Computed values

According to GGA-PBEsol, orthorhombic ordered Sc0.5Ga0.25Al0.25N [Imm2, #44] (+1.5% axial strain in the [010] direction) has a lattice constant a of 4.348 Å, a b of 4.436 Å, a cell length c of 17.02 Å, a density of 4.909 g/cm3, an average distance from each atom to its closest neighbor of 2.074 Å and a shortest Sc–X distance (X in the first shell) of 2.085 Å.
At the rev-vdW-DF2 level, trigonal SnTiTe4 [P-3m1, #164] (under 3 GPa pressure) shows a lattice constant a of 3.885 Å, a cell length c of 12.56 Å, a density of 6.848 g/cm3, an average distance from each atom to its closest neighbor of 2.848 Å, a shortest Te–X distance (X in the first shell) of 2.775 Å and a longest Te–neighbour distance in the first coordination sphere of 2.920 Å.
At the GGA-PBE level, orthorhombic HoCoAl [Amm2, #38] shows a lattice constant a of 8.405 Å, a b of 5.371 Å and a cell length c of 9.183 Å.
At the PBE+U level, orthorhombic Zn3B2VO8 [Pmc2_1, #26] shows a lattice constant a of 3.164 Å, a b of 9.530 Å and a cell length c of 9.408 Å.